DFT results

The reaction [C6H5S]* + Mo(CO)6 → [C6H5S]Mo(CO)5* + CO at a full inhibitor layer of benzenethiol (bound by PhSH → C6H5S* + ½ H2; 2.8 per nm²) on bare TiN(100) slab (1.78 nm² surface unit cell) was studied in r2SCAN+rVV10 (remark: not checked against measurements), where its reaction energy before product desorption, relative to the separated reactants equals 0.01 eV.

Within transition-state theory on optB88-vdW//r2SCAN+rVV10, the reaction Mo(CO)2(NO)* + H2 → Mo(CO)(NO)(H2)* + CO on amorphous SiO2 with 4.1 OH per nm², carrying the product of O-H* + Mo(MeCp)(CO)2(NO) → O-Mo(CO)2(NO)* + MeCpH (A = 1.45 nm², P = 10 Pa) (remark: not checked against measurements; one patch of a glass that a learned potential made; the saddle may be that of another motion; the slab has a lower form) is found to have a log10 of the net rate per site in s⁻¹ at 150 °C, ignoring competing reactions of -13.6, a log10 of the net rate per site in s⁻¹ at 250 °C, ignoring competing reactions of -10.4, a log10 of the net rate per site in s⁻¹ at 350 °C, ignoring competing reactions of -8.2 and a log10 of the net rate per site in s⁻¹ at 450 °C, ignoring competing reactions of -6.6.

The reaction [C4H9S]* + Ta(NtBu)(NMe2)3 → NMe2* + [C4H9S]Ta(NtBu)(NMe2)2 (Ta(NtBu)(NMe2)3 = (tert-butylimido)tris(dimethylamido)tantalum) at a full inhibitor layer of butanethiol (bound by BuSH → C4H9S* + ½ H2; 6.1 per nm²), less one molecule per cell, on clean W(110) (A = 1.48 nm², P = 10 Pa) was studied in transition-state theory on rev-vdW-DF2//r2SCAN+rVV10 (remark: not checked against measurements; from a constrained structure, not a true saddle; the reference layer relaxed to a lower form; with estimated vibrations), where its common logarithm of the forward reaction rate coefficient (per second, from the adsorbed state) at 250 °C equals -50.2.

Within transition-state theory on optB88-vdW//r2SCAN+rVV10, the reaction [C2H3O2]* + Mo(PhEt)2 → [C2H3O2]Mo(PhEt)* + PhEt (Mo(PhEt)2 = bis(ethylbenzene)molybdenum) at a full inhibitor layer of acetic acid (bound by AcOH + OH* → C2H3O2* + H2O; 5.4 per nm²), less one molecule per cell, on amorphous Al2O3 surface with an OH density of 7.2 nm⁻² (A = 1.11 nm², P = 10 Pa) (remark: not checked against measurements; a higher saddle may lie on the way; an unconfirmed saddle; one patch of a glass that a learned potential made; the reference layer relaxed to a lower form; the slab has a lower form; with estimated vibrations) is found to have a log10 of the reaction probability at 250 °C of -11.0.

The reaction O-H* + ZnEt2 → O-ZnEt* + C2H6 (ZnEt2 = diethylzinc) on amorphous HfO2 surface with an OH density of 6.7 nm⁻² (1.19 nm² surface unit cell) was studied in rev-vdW-DF2//r2SCAN+rVV10 (remark: r2SCAN+rVV10 missed its lab check on barriers; one patch of a glass that a learned potential made), where its surface reaction barrier starting from the adsorbed state equals 0.57 eV and its energy of the transition state with respect to the separated reactants equals -0.18 eV.

Within transition-state theory on r2SCAN+rVV10, tris(tert-butoxy)(hydroxy)silane adsorbed on clean Cu(111) (A = 1.48 nm², P = 10 Pa) is found to have a log10 of the equilibrium site occupancy (fraction of sites) by the intact molecule at 250 °C, neglecting reactions of -2.1.

The reaction Cu(hfac)2 → C10HCuF12O4* + H* (by C-H scission; Cu(hfac)2 = bis(hexafluoroacetylacetonato)copper) at a full inhibitor layer of (dimethylamino)trimethylsilane (bound by SiMe3(NMe2) → SiC5H14N* + ½ H2; 1.9 per nm²) on clean Ru(0001) (1.57 nm² surface unit cell) was studied in r2SCAN+rVV10 (remark: an unconfirmed saddle; the inhibitors move aside, over an unknown barrier), where its Bader partial charge on the reacting Ru atom in the transition-state structure equals 0.09 e, its Bader partial charge on the reacting C atom in the transition-state structure equals -0.28 e and its Bader partial charge on the reacting H atom in the transition-state structure equals -0.06 e.

(cyclopentadienyl)tris(dimethylamido)hafnium adsorbed on Si(100)-2×1:Cl, with a single Cl on every dimer atom (1.18 nm² surface unit cell) was studied in r2SCAN+rVV10 (remark: an electron probably moves on adsorption), where its change in the surface-normal dipole moment per cell on adsorption, positive if its positive end is on the vacuum side equals 0.13 e Å, its shift in the adsorption energy due to zero-point vibrations equals 0.03 eV and its ΔS_ads (harmonic, 250 °C, 1 bar) equals -209 J/(mol K).